DFT results

1. orthorhombic NaFeSnO₄ (space group Pmc2₁, orthorhombic): r2SCAN+U modulus of rigidity (G) 76 GPa, Young modulus 193 GPa
2. cubic BaCa₂₆O₂₇ (space group Fm-3m, cubic): r2SCAN0 computed electronic band gap 6.25 eV
3. MgCd3Se4 (space group P-43m): r2SCAN+rVV10 ionisation energy of a hydrogen-like donor 25.4 meV, effective donor Bohr radius aD 32.0 angstrom, effective static dielectric constant seen by a point charge 8.8
4. rhombohedral Ra₄ZrRu₃O₁₂ (space group R-3m, rhombohedral): r2SCAN formation enthalpy -2.38 eV atom⁻¹
5. orthorhombic Ba₅In₂Sb₆ (041) surface (space group Pbam, orthorhombic): RPBE DFT (RPBE) adsorption energy for N* 0.72 eV
6. Ag2MgGeSe4 (space group Pc): r2SCAN+rVV10 modulus of rigidity (G) 13 GPa, Young modulus 36 GPa
7. triclinic Pb₇BiZr₈O₂₄ (space group P1, triclinic): B3LYP formation enthalpy -2.65 eV atom⁻¹
8. orthorhombic Hf₂CuGe₄ (111) surface (space group Cmcm, orthorhombic): r2SCAN specific surface energy 1.52 J/m2